Calculated properties

C8H16N2O6 (P21/c)
functional: r2SCAN+rVV10 shifted to the HSE06 gap
optical absorption edge at 1 μm⁻¹ (direct transitions only): 4.59 eV
calculated excess of the optical onset over the energy gap: 0.02 eV
optical absorption edge at 10 μm⁻¹ (direct transitions only): 4.94 eV
absorption coefficient at 589 nm from direct transitions: 0.00 per μm
ideal solar cell efficiency η (thickness L = 0.5 μm, direct absorption): 0.0 %

NaDy(SO4)2·H2O (P3121)
functional: r2SCAN shifted to the HSE06 gap
remark: 4f levels left out
optical absorption edge at 1 μm⁻¹ (direct transitions only): 8.51 eV
calculated excess of the optical onset over the energy gap: 0.63 eV
optical absorption edge at 10 μm⁻¹ (direct transitions only): 8.67 eV
absorption coefficient at 589 nm from direct transitions: 0.00 per μm
ideal solar cell efficiency η (thickness L = 0.5 μm, direct absorption): 0.0 %

lead bromochloride (Pnma)
functional: r2SCAN+rVV10 shifted to the HSE06 gap
optical absorption edge at 1 μm⁻¹ (direct transitions only): 4.55 eV
calculated excess of the optical onset over the energy gap: 0.20 eV
optical absorption edge at 10 μm⁻¹ (direct transitions only): 4.62 eV
absorption coefficient at 589 nm from direct transitions: 0.00 per μm
ideal solar cell efficiency η (thickness L = 0.5 μm, direct absorption): 0.0 %

Sr2UVO6 (P21/c)
functional: r2SCAN+U shifted to the HSE06 gap
optical absorption edge at 1 μm⁻¹ (direct transitions only): 3.12 eV
calculated excess of the optical onset over the energy gap: 0.13 eV
optical absorption edge at 10 μm⁻¹ (direct transitions only): 4.06 eV
absorption coefficient at 589 nm from direct transitions: 0.00 per μm
ideal solar cell efficiency η (thickness L = 0.5 μm, direct absorption): 1.8 %

Li6NiCo(CO3)2(PO4)2 (Pm)
functional: r2SCAN+U shifted to the HSE06 gap
optical absorption edge at 1 μm⁻¹ (direct transitions only): 5.75 eV
calculated excess of the optical onset over the energy gap: 0.86 eV
optical absorption edge at 10 μm⁻¹ (direct transitions only): 6.06 eV
absorption coefficient at 589 nm from direct transitions: 0.00 per μm
ideal solar cell efficiency η (thickness L = 0.5 μm, direct absorption): 0.0 %

NaYMgCl6 (sodium yttrium magnesium chloride) (P-31c)
functional: r2SCAN+rVV10 shifted to the HSE06 gap
optical absorption edge at 1 μm⁻¹ (direct transitions only): 6.52 eV
calculated excess of the optical onset over the energy gap: 0.14 eV
optical absorption edge at 10 μm⁻¹ (direct transitions only): 6.72 eV
absorption coefficient at 589 nm from direct transitions: 0.00 per μm
ideal solar cell efficiency η (thickness L = 0.5 μm, direct absorption): 0.0 %

Rb2Li2SnO4 (C2/m)
functional: r2SCAN shifted to the HSE06 gap
optical absorption edge at 1 μm⁻¹ (direct transitions only): 4.70 eV
calculated excess of the optical onset over the energy gap: 0.40 eV
optical absorption edge at 10 μm⁻¹ (direct transitions only): 5.34 eV
absorption coefficient at 589 nm from direct transitions: 0.00 per μm
ideal solar cell efficiency η (thickness L = 0.5 μm, direct absorption): 0.0 %

Ca3MgMnO6 (calcium magnesium manganese oxide) (R-3c)
functional: r2SCAN+U shifted to the HSE06 gap
optical absorption edge at 1 μm⁻¹ (direct transitions only): 4.49 eV
calculated excess of the optical onset over the energy gap: 0.11 eV
optical absorption edge at 10 μm⁻¹ (direct transitions only): 4.51 eV
absorption coefficient at 589 nm from direct transitions: 0.00 per μm
ideal solar cell efficiency η (thickness L = 0.5 μm, direct absorption): 0.0 %

LiCuThS3 (lithium copper thorium sulfide) (Cmcm)
functional: r2SCAN shifted to the HSE06 gap
optical absorption edge at 1 μm⁻¹ (direct transitions only): 2.99 eV
calculated excess of the optical onset over the energy gap: 0.39 eV
optical absorption edge at 10 μm⁻¹ (direct transitions only): 3.58 eV
absorption coefficient at 589 nm from direct transitions: 0.00 per μm
ideal solar cell efficiency η (thickness L = 0.5 μm, direct absorption): 4.1 %

CuTaF6 (copper tantalum fluoride) (R-3)
functional: r2SCAN shifted to the HSE06 gap
optical absorption edge at 1 μm⁻¹ (direct transitions only): 2.85 eV
calculated excess of the optical onset over the energy gap: 0.06 eV
optical absorption edge at 10 μm⁻¹ (direct transitions only): 2.86 eV
absorption coefficient at 589 nm from direct transitions: 0.00 per μm
ideal solar cell efficiency η (thickness L = 0.5 μm, direct absorption): 6.0 %

NdAlO3 (R-3c)
functional: r2SCAN shifted to the HSE06 gap
remark: 4f levels left out
optical absorption edge at 1 μm⁻¹ (direct transitions only): 6.07 eV
calculated excess of the optical onset over the energy gap: 0.33 eV
optical absorption edge at 10 μm⁻¹ (direct transitions only): 6.87 eV
absorption coefficient at 589 nm from direct transitions: 0.00 per μm
ideal solar cell efficiency η (thickness L = 0.5 μm, direct absorption): 0.0 %

C7H7N5S (C2/c)
functional: r2SCAN+rVV10 shifted to the HSE06 gap
optical absorption edge at 1 μm⁻¹ (direct transitions only): 3.20 eV
calculated excess of the optical onset over the energy gap: 0.01 eV
optical absorption edge at 10 μm⁻¹ (direct transitions only): 3.31 eV
absorption coefficient at 589 nm from direct transitions: 0.00 per μm
ideal solar cell efficiency η (thickness L = 0.5 μm, direct absorption): 2.8 %

Cs2K3NaCl6 (cesium potassium sodium chloride) (C2/m)
functional: r2SCAN+rVV10 shifted to the HSE06 gap
optical absorption edge at 1 μm⁻¹ (direct transitions only): 6.30 eV
calculated excess of the optical onset over the energy gap: 0.05 eV
optical absorption edge at 10 μm⁻¹ (direct transitions only): 7.08 eV
absorption coefficient at 589 nm from direct transitions: 0.00 per μm
ideal solar cell efficiency η (thickness L = 0.5 μm, direct absorption): 0.0 %

CsSrAsBr6 (P312)
functional: r2SCAN+rVV10 shifted to the HSE06 gap
optical absorption edge at 1 μm⁻¹ (direct transitions only): 4.04 eV
calculated excess of the optical onset over the energy gap: 0.07 eV
optical absorption edge at 10 μm⁻¹ (direct transitions only): 4.08 eV
absorption coefficient at 589 nm from direct transitions: 0.00 per μm
ideal solar cell efficiency η (thickness L = 0.5 μm, direct absorption): 0.0 %

Ca3Cd3PdO8 (calcium cadmium palladium oxide) (R-3m)
functional: r2SCAN shifted to the HSE06 gap
optical absorption edge at 1 μm⁻¹ (direct transitions only): 3.79 eV
calculated excess of the optical onset over the energy gap: 0.69 eV
optical absorption edge at 10 μm⁻¹ (direct transitions only): 4.43 eV
absorption coefficient at 589 nm from direct transitions: 0.00 per μm
ideal solar cell efficiency η (thickness L = 0.5 μm, direct absorption): 0.3 %

C13H15BrNO5Re (P-1)
functional: r2SCAN+rVV10 shifted to the HSE06 gap
optical absorption edge at 1 μm⁻¹ (direct transitions only): 3.91 eV
calculated excess of the optical onset over the energy gap: 0.06 eV
optical absorption edge at 10 μm⁻¹ (direct transitions only): 3.93 eV
absorption coefficient at 589 nm from direct transitions: 0.00 per μm
ideal solar cell efficiency η (thickness L = 0.5 μm, direct absorption): 0.1 %

NaTa(BO3)2 (R-3)
functional: r2SCAN shifted to the HSE06 gap
optical absorption edge at 1 μm⁻¹ (direct transitions only): 6.03 eV
calculated excess of the optical onset over the energy gap: 0.34 eV
optical absorption edge at 10 μm⁻¹ (direct transitions only): 6.06 eV
absorption coefficient at 589 nm from direct transitions: 0.00 per μm
ideal solar cell efficiency η (thickness L = 0.5 μm, direct absorption): 0.0 %

K2Mo2O3(O2)4·4H2O (P-1)
functional: r2SCAN shifted to the HSE06 gap
optical absorption edge at 1 μm⁻¹ (direct transitions only): 4.06 eV
calculated excess of the optical onset over the energy gap: 0.00 eV
optical absorption edge at 10 μm⁻¹ (direct transitions only): 4.10 eV
absorption coefficient at 589 nm from direct transitions: 0.00 per μm
ideal solar cell efficiency η (thickness L = 0.5 μm, direct absorption): 0.0 %

orthorhombic calcium titanate (Pnma)
functional: r2SCAN shifted to the HSE06 gap
optical absorption edge at 1 μm⁻¹ (direct transitions only): 3.97 eV
calculated excess of the optical onset over the energy gap: 0.05 eV
optical absorption edge at 10 μm⁻¹ (direct transitions only): 4.21 eV
absorption coefficient at 589 nm from direct transitions: 0.00 per μm
ideal solar cell efficiency η (thickness L = 0.5 μm, direct absorption): 0.0 %

Ba3YScS6 (R-3c)
functional: r2SCAN+rVV10 shifted to the HSE06 gap
optical absorption edge at 1 μm⁻¹ (direct transitions only): 3.09 eV
calculated excess of the optical onset over the energy gap: 0.06 eV
optical absorption edge at 10 μm⁻¹ (direct transitions only): 3.16 eV
absorption coefficient at 589 nm from direct transitions: 0.00 per μm
ideal solar cell efficiency η (thickness L = 0.5 μm, direct absorption): 3.4 %

KTlPb2Cl6 (potassium thallium lead chloride) (R3)
functional: r2SCAN shifted to the HSE06 gap + spin-orbit coupling
optical absorption edge at 1 μm⁻¹ (direct transitions only): 3.04 eV
calculated excess of the optical onset over the energy gap: 0.01 eV
optical absorption edge at 10 μm⁻¹ (direct transitions only): 3.71 eV
absorption coefficient at 589 nm from direct transitions: 0.00 per μm
ideal solar cell efficiency η (thickness L = 0.5 μm, direct absorption): 3.9 %

RePCl9 (P-1)
functional: r2SCAN+rVV10 shifted to the HSE06 gap
optical absorption edge at 1 μm⁻¹ (direct transitions only): 2.92 eV
calculated excess of the optical onset over the energy gap: 0.15 eV
optical absorption edge at 10 μm⁻¹ (direct transitions only): 4.36 eV
absorption coefficient at 589 nm from direct transitions: 0.00 per μm
ideal solar cell efficiency η (thickness L = 0.5 μm, direct absorption): 5.1 %

KPb2LaCl8 (potassium lead lanthanum chloride) (Pmmm)
functional: r2SCAN shifted to the HSE06 gap + spin-orbit coupling
optical absorption edge at 1 μm⁻¹ (direct transitions only): 4.39 eV
calculated excess of the optical onset over the energy gap: 0.54 eV
optical absorption edge at 10 μm⁻¹ (direct transitions only): 4.53 eV
absorption coefficient at 589 nm from direct transitions: 0.00 per μm
ideal solar cell efficiency η (thickness L = 0.5 μm, direct absorption): 0.0 %

RbCo2ScCl8 (C2/m)
functional: r2SCAN+U+rVV10 shifted to the HSE06 gap
optical absorption edge at 1 μm⁻¹ (direct transitions only): 4.28 eV
calculated excess of the optical onset over the energy gap: 0.06 eV
optical absorption edge at 10 μm⁻¹ (direct transitions only): 4.68 eV
absorption coefficient at 589 nm from direct transitions: 0.00 per μm
ideal solar cell efficiency η (thickness L = 0.5 μm, direct absorption): 0.0 %

K2Tl3Cl5 (potassium thallium chloride) (C2/m)
functional: r2SCAN+rVV10 shifted to the HSE06 gap
optical absorption edge at 1 μm⁻¹ (direct transitions only): 3.38 eV
calculated excess of the optical onset over the energy gap: 0.07 eV
optical absorption edge at 10 μm⁻¹ (direct transitions only): 4.27 eV
absorption coefficient at 589 nm from direct transitions: 0.00 per μm
ideal solar cell efficiency η (thickness L = 0.5 μm, direct absorption): 1.7 %

CsTlGeF6 (P312)
functional: r2SCAN shifted to the HSE06 gap
optical absorption edge at 1 μm⁻¹ (direct transitions only): 6.12 eV
calculated excess of the optical onset over the energy gap: 0.29 eV
optical absorption edge at 10 μm⁻¹ (direct transitions only): 6.14 eV
absorption coefficient at 589 nm from direct transitions: 0.00 per μm
ideal solar cell efficiency η (thickness L = 0.5 μm, direct absorption): 0.0 %

Ba2ScHO3 (I4mm)
functional: r2SCAN shifted to the HSE06 gap
optical absorption edge at 1 μm⁻¹ (direct transitions only): 5.36 eV
calculated excess of the optical onset over the energy gap: 0.35 eV
optical absorption edge at 10 μm⁻¹ (direct transitions only): 5.45 eV
absorption coefficient at 589 nm from direct transitions: 0.00 per μm
ideal solar cell efficiency η (thickness L = 0.5 μm, direct absorption): 0.0 %

CoAl2Br8 (cobalt aluminum bromide) (C2/m)
functional: r2SCAN+U+rVV10 shifted to the HSE06 gap
optical absorption edge at 1 μm⁻¹ (direct transitions only): 3.75 eV
calculated excess of the optical onset over the energy gap: 0.04 eV
optical absorption edge at 10 μm⁻¹ (direct transitions only): 4.41 eV
absorption coefficient at 589 nm from direct transitions: 0.00 per μm
ideal solar cell efficiency η (thickness L = 0.5 μm, direct absorption): 0.4 %

C13H13BrN2O3 (P-1)
functional: r2SCAN+rVV10 shifted to the HSE06 gap
optical absorption edge at 1 μm⁻¹ (direct transitions only): 5.09 eV
calculated excess of the optical onset over the energy gap: 0.03 eV
optical absorption edge at 10 μm⁻¹ (direct transitions only): 5.17 eV
absorption coefficient at 589 nm from direct transitions: 0.00 per μm
ideal solar cell efficiency η (thickness L = 0.5 μm, direct absorption): 0.0 %

tysonite lanthanum fluoride (P-3c1)
functional: r2SCAN shifted to the HSE06 gap
optical absorption edge at 1 μm⁻¹ (direct transitions only): 9.91 eV
calculated excess of the optical onset over the energy gap: 0.14 eV
optical absorption edge at 10 μm⁻¹ (direct transitions only): 10.05 eV
absorption coefficient at 589 nm from direct transitions: 0.00 per μm
ideal solar cell efficiency η (thickness L = 0.5 μm, direct absorption): 0.0 %

Cs2TbHoS4 (cesium terbium holmium sulfide) (P-3m1)
functional: r2SCAN+rVV10 shifted to the HSE06 gap
remark: 4f levels left out
optical absorption edge at 1 μm⁻¹ (direct transitions only): 3.72 eV
calculated excess of the optical onset over the energy gap: 0.66 eV
optical absorption edge at 10 μm⁻¹ (direct transitions only): 3.87 eV
absorption coefficient at 589 nm from direct transitions: 0.00 per μm
ideal solar cell efficiency η (thickness L = 0.5 μm, direct absorption): 0.4 %

NpTeO6 (R-3)
functional: r2SCAN shifted to the HSE06 gap
optical absorption edge at 1 μm⁻¹ (direct transitions only): 3.50 eV
calculated excess of the optical onset over the energy gap: 0.78 eV
optical absorption edge at 10 μm⁻¹ (direct transitions only): 3.96 eV
absorption coefficient at 589 nm from direct transitions: 0.00 per μm
ideal solar cell efficiency η (thickness L = 0.5 μm, direct absorption): 1.1 %